Calculations on an In atom (with a share of the trapped electrons; neighbours O at 2.17, 2.20, 2.22, 2.24 and 2.32 Å; nearest metal In at 2.78 Å; 3.2 Å from the defect) at interstitial H (charge -1; as a hydroxyl; nearest metals In at 2.4 Å, Ga at 2.5 Å, In at 2.8 Å, In at 2.8 Å and In at 3.2 Å) in amorphous In-Ga-Zn oxide (In:Ga:Zn = 2:1:1) with HSE06 ΔSCF on r2SCAN geometries (remark: not checked against measurements; a learned potential made the glass; it may ionize in a larger cell; metals trap two of the electrons, and in HSE06 such forms are almost never as stable as charge +1; includes a lasting rearrangement of the glass; without the cell's charged background, about 0.2 eV higher per unit of positive charge) yield a core-level In 3d binding-energy shift (relative to its element's mean in the defect-free film) of -0.83 eV.
With HSE06 ΔSCF on r2SCAN geometries, we obtain for the O_i-Zr_In complex in bixbyite In2O3 (No. 206) (charge -1, on the In site with 6 O at 2.13 to 2.23 Å, atom: In with 7 O at 2.14 to 2.58 Å, 2.1 Å from the defect) (remark: such values missed their lab check, which had only other elements) a core-level In 3d binding-energy shift (relative to the same site in the perfect crystal) of -0.57 eV and a core-level In 3d binding-energy shift (relative to the mean over In's sites in the perfect crystal) of -0.56 eV.
With r2SCAN ΔSCF on HSE06 geometries, we obtain for an In atom (bonded to 4 O at 2.17 to 2.31 Å and 1 Zn at 2.65 Å; 1.9 Å from the defect's centre; 1.4 Å into the amorphous In3GaZn2O8 from the interface) at an O vacancy (charge 0; 0.4 Å into the amorphous HfO2 from the interface) in a stack of a-HfO2/a-In3GaZn2O8 stack (remark: atoms' shifts narrowly missed their lab check; one small model of the interface) a core-level In 3d binding-energy shift (relative to the same atom without the defect) of -0.68 eV.
Calculations on a metal with a share of the trapped electrons at interstitial H (charge -1; with two electrons trapped on metals) in indium gallium oxide (amorphous, 2 In per 1 Ga) with LAK ΔSCF on r2SCAN geometries (remark: not checked against measurements; a learned potential made the glass; without the cell's charged background, about 0.2 eV higher per unit of positive charge; some sites may ionize in a larger cell; some sites aren't minima in HSE06; some sites include a lasting rearrangement of the glass; most sites are probably less stable than at charge +1) yield a core-level In 3d binding-energy shift (relative to its element's mean in the defect-free film, mean over 48 sites where that is In) of -0.45 eV, a core-level In 3d binding-energy shift (relative to its element's mean in the defect-free film, lowest of 48 sites where that is In) of -1.21 eV, a core-level In 3d binding-energy shift (relative to its element's mean in the defect-free film, highest of 48 sites where that is In) of 0.11 eV, a core-level In 3d binding-energy shift (relative to its element's mean in the defect-free film, mean over the 8 sites where it's bonded to 3 O) of -0.56 eV, a core-level In 3d binding-energy shift (relative to its element's mean in the defect-free film, mean over the 27 sites where it's bonded to 4 O) of -0.43 eV and a core-level In 3d binding-energy shift (relative to its element's mean in the defect-free film, mean over the 12 sites where it's bonded to 5 O) of -0.39 eV.
Calculations on an In atom (with a share of the trapped electrons; neighbours O at 2.11, 2.25, 2.40 and 2.42 Å; nearest metal Ga at 2.63 Å; 1.39 Å from the defect) at an O vacancy with one H 3.9 Å away (charge -1; as H on metal; the missing O was bonded to 1 In and 2 Ga; the metals nearest to the vacant site are In at 1.4 Å, Ga at 1.7 Å, Zn at 2.2 Å, Ga at 2.8 Å and Zn at 3.6 Å) in a-InGaZnO (In:Ga:Zn = 1:2:1) with r2SCAN ΔSCF (remark: not checked against measurements; a learned potential made the glass; metals trap two of the electrons, and in HSE06 such forms are almost never as stable as charge +1; without the cell's charged background, about 0.2 eV higher per unit of positive charge) yield a core-level In 3d binding-energy shift (relative to its element's mean in the defect-free film) of 0.15 eV.
With LAK ΔSCF on r2SCAN geometries, we obtain for an In atom (with a share of the trapped electrons; neighbours O at 2.09, 2.13, 2.17 and 2.32 Å; nearest metal Ga at 2.59 Å; 1.65 Å from the defect) at an O vacancy (charge 0; the missing O was bonded to 3 In and 1 Ga; nearest metals In at 1.7 Å, Ga at 2.1 Å, In at 2.3 Å, In at 2.4 Å and Ga at 3.0 Å) in indium gallium oxide (amorphous, 1 In per 2 Ga) (remark: not checked against measurements; a learned potential made the glass) a core-level In 3d binding-energy shift (relative to its element's mean in the defect-free film) of -0.41 eV.
With r2SCAN ΔSCF, we obtain for a metal with a share of the trapped electrons at an O vacancy (charge 0) in indium zinc oxide (amorphous, 1 In per 2 Zn) (remark: not checked against measurements; a learned potential made the glass; some sites may ionize in a larger cell; some sites aren't minima in HSE06; some sites include a lasting rearrangement of the glass) a core-level In 3d binding-energy shift (relative to its element's mean in the defect-free film, mean over the 5 sites where it's bonded to 5 O) of -0.39 eV, a core-level Zn 2p binding-energy shift (relative to its element's mean in the defect-free film, mean over 23 sites where that is Zn) of 0.09 eV, a core-level Zn 2p binding-energy shift (relative to its element's mean in the defect-free film, lowest of 23 sites where that is Zn) of -0.20 eV, a core-level Zn 2p binding-energy shift (relative to its element's mean in the defect-free film, highest of 23 sites where that is Zn) of 0.65 eV, a scatter (1σ) of the core-level Zn 2p binding-energy shift (over 23 sites where that is Zn) of 0.21 eV and a core-level Zn 2p binding-energy shift (relative to its element's mean in the defect-free film, mean over the 3 sites where it's bonded to 2 O) of 0.25 eV.
With LAK ΔSCF on r2SCAN geometries, we obtain for an In atom (neighbours O at 2.04, 2.05, 2.09, 2.17 and 2.24 Å; nearest metal Ga at 3.06 Å; 2.64 Å from the defect) at interstitial H (charge +1; as a hydroxyl; nearest metals Ga at 2.4 Å, Zn at 2.5 Å, In at 2.6 Å, In at 3.1 Å and Zn at 3.1 Å) in amorphous InGaZnO4 cooled from the melt at 3 K/ps (remark: not checked against measurements; a learned potential made the glass; without the cell's charged background, about 0.2 eV higher per unit of positive charge) a core-level In 3d binding-energy shift (relative to its element's mean in the defect-free film) of 0.00 eV.